GGA-PBEsol predicts that Hf₂Ni₃Si₄(110) surface in Cmce, no. 64 (9.6 Å film) has a computed energy gap of 0.00 eV. GGA-PBEsol predicts that VNbC₂(112̄0) surface in P6̄m2, no. 187 (9.1 Å film) has a density of states N(E) averaged over approximately E_F ± 0.2 eV of 0.646 states/eV per atom. PET-MAD-S 1.6+D3(BJ) (machine-learned potential) predicts that ordered Hf₀.₅Ti₀.₅Br₃Cl in P2, no. 3 has an atomic volume of 29.9 A^3/atom. GGA-PBEsol gives ordered GaP₀.₅As₀.₅(100) surface in P4̄m2, no. 115 (13.7 Å film) an electron affinity of 4.34 eV. GGA-PBE gives ordered Mg₀.₅Zn₀.₅S₀.₅Se₀.₅ in Pmm2, no. 25 a cell length a of 4.021 Å, a b of 4.057 Å and a unit-cell parameter c of 5.730 Å. PBE+D3(BJ) gives GeSi₂N₄(010) surface in P2₁/m, no. 11 (4.4 Å film) (remark: doubtful: it includes the strain energy of another functional's geometry) a surface formation energy of 2.88 J/m². HSE06@PBE gives a freestanding sheet of Al₂PCl in Pmn2₁, no. 31 (1 layer) a computed minimum direct band gap of 2.524 eV. r2SCAN meta-GGA predicts that a Ta_Lu center in fluorite-type lutetium dihydride (1 in 8) has a density of states N(E) averaged over approximately E_F ± 0.4 eV of 0.187 states/eV per atom. GGA-PBE gives a neutral v_B center (site 2 of 2) in FeCoB₂ in Pmn2₁, no. 31 (32-atom cell) a density of states N(E) averaged over approximately E_F ± 0.4 eV of 0.700 states/eV per atom, a spin polarization ratio near the Fermi energy of -49.95 %, a net magnetic moment of the simulation cell (spin only) of 11.78 μ_B and a largest atomic spin magnetic moment of 1.875 μ_B. rev-vdW-DF2 gives a freestanding sheet of magnesium dichloride a computed energy gap of 5.86 eV. GGA-PBE gives Cs₃CuAu₂Zr₃N₆ in C222, no. 21 a heat of formation of -0.37 eV atom⁻¹. GGA-PBEsol gives L10 NiFe in P4/mmm a density of states N(E) averaged over approximately E_F ± 0.2 eV of 0.621 states/eV per atom, a mean Fermi velocity ⟨v_F⟩ of 4.495 10⁵ m/s, a spin polarization ratio near the Fermi energy of -35.21 % and a largest atomic spin magnetic moment of 2.564 μ_B. Experiment gives Fe0.5Ni0.5 (alloy, Fm-3m) an ordered moment of 2.6 μB (for Fe, neutron diffraction and magnetometry). PBE+D3(BJ) gives Cd substituting for Mg (site 6 of 7) in Mg10InAs in Amm2 (10% Cd) a density of states N(E) averaged over approximately E_F ± 0.4 eV of 0.397 states/eV per atom. rev-vdW-DF2 gives a freestanding sheet of Ta₂PdS₆ in C2/m, no. 12 (1 layer) a cleavage energy E_cl of 0.37 J/m². revPBE+D3(BJ) predicts that magnesium germanium nitride(112̄0) surface in P3m1, no. 156 (8.0 Å film) has an electron affinity of 3.63 eV. r2SCAN meta-GGA predicts that a Bi_Te center in ordered MoS₁.₅Te₀.₅ in P3m1, no. 156 (1 in 4) has a computed E_LUMO − E_HOMO of 0.000 eV.